Computed values

DFT (PBEsol) run on Li2SO4 (Fddd) finished: total magnetic moment per atom = 0.00 μ_B/atom
r2SCAN meta-GGA run on GaCuCa (Imm2) finished: calculated band gap E_g = 0.00 eV
r2SCAN meta-GGA run on Li4Zn3O5 (C2), temperature: 300, carriers: holes, doping: 19 finished: clamped-ion permittivity ε_∞ used for AMSET transport calculations = 3.5, static relative permittivity supplied to AMSET = 9.0, effective polar phonon frequency in energy units = 64 meV, longitudinal modulus used as AMSET input = 179 GPa
HSE06 hybrid DFT run on dilithium acetylide (Li2C2) (Immm) finished: calculated minimum direct energy gap = 4.72 eV